Computed values

V₃WRe₄OsAl (I4/mmm, tetragonal)
functional: r2SCAN meta-GGA
net magnetic moment μ: 0.00 μB per atom